formula & space group & case & method & result \\
\hline
Pd3Se4 & C2/m & -1.5% uniaxial strain along [100], other dimensions held & hybrid DFT (HSE06) & average DOS within approximately ±0.2 eV of the Fermi level 0.334 states/eV per atom \\
barium niobium oxide (Ba2NbO4) & I4/mmm, tetragonal & - & LAK & average DOS within approximately ±0.2 eV of the Fermi level 0.421 states/eV per atom \\
Hf2Sn2C3O & R-3m, rhombohedral & under 15 GPa pressure & DFT (r2SCAN) & average DOS within approximately ±0.2 eV of the Fermi level 0.294 states/eV per atom; G_VRH 114.3 GPa; VRH-averaged elastic modulus E 296.9 GPa; c11 482.0 GPa; c12 148.1 GPa; c13 139.7 GPa \\
intermetallic MnCoBi3 & Cmmm, orthorhombic & - & optPBE-vdW & average DOS within approximately ±0.2 eV of the Fermi level 0.597 states/eV per atom; spin polarization around the Fermi energy -4.57 %; max. atomic spin moment m_s 3.663 μ_B \\